[PET-OMAD-S (machine-learned potential)] AlBN2 (P-4m2), +2% biaxial strain in the (001) plane: energy relative to the unstrained cell = 9.557 meV/atom, mean in-plane stress, positive in tension = 9.144 GPa
[r2SCAN] molybdenum(IV) sulfide (MoS2) (R-3m, no. 166): density of states within about 0.4 eV of the Fermi level = 0.443 states/eV per atom
[r2SCAN] CaAgMgSi2 (I-4m2, no. 119): density of states within about 0.2 eV of the Fermi level = 0.181 states/eV per atom
[mBEEF] Ca2MgY (P4mm, no. 99): density of states within about 0.2 eV of the Fermi level = 1.223 states/eV per atom, mean Fermi velocity = 2.400 10⁵ m/s
[PET-OMat-S (machine-learned potential)] MgSbS2Br (C2/m, no. 12): shear modulus (Hill average) = 20.39 GPa, Young's modulus (Hill average) = 49.43 GPa, Poisson's ratio (Hill average) = 0.212, longitudinal speed of sound in a polycrystal = 3.749 km/s, transverse speed of sound in a polycrystal = 2.265 km/s, elastic Debye temperature = 257.6 K
[TM] 2H-barium nickel trioxide (P63/mmc, no. 194), +0.75% biaxial strain in the (10-10) plane: computed band gap = 1.44 eV
[HSE06] TiCd2Sn (P4/mmm): energy of formation = -0.06 eV/atom
[PBEsol] Mg5S4Se (C2/m, no. 12): computed band gap = 2.35 eV
[PBEsol+D3(BJ)] Cs3KAu2P2 (Pm, no. 6): energy of formation = -0.47 eV/atom
[PET-MAD-S 1.6 (machine-learned potential)] Fr2Na3I2Br3 (C2/m, no. 12): lowest optical phonon at the zone centre (negative if imaginary) = 26.80 cm⁻¹
[HSE06] In5GaAsPSb4 (Cm, no. 8): volume = 31.1 Å³/atom
[r2SCAN] Cs2TeI3Cl3 (Fmm2, no. 42): density = 3.995 g/cm³, mean distance to the nearest neighbour = 2.999 Å, lattice constant a = 11.22 Å, lattice constant b = 11.25 Å, lattice constant c = 11.60 Å, mean distance from I to its nearest neighbour = 2.946 Å
[HSE06] Nb4CuGa (I422, no. 97): bulk modulus = 186 GPa
[HSE06] CsLuCdBr6 (P312, no. 149): density = 4.046 g/cm³, mean distance to the nearest neighbour = 2.868 Å, lattice constant a = 7.226 Å, lattice constant c = 8.165 Å, mean distance from the Lu site to its 6 nearest neighbours = 2.763 Å
[HSE06] LiScAuIn (F-43m, no. 216): computed band gap = 0.35 eV
[PBEsol] La2SnSe (P4/mmm, no. 123): energy of formation = -1.38 eV/atom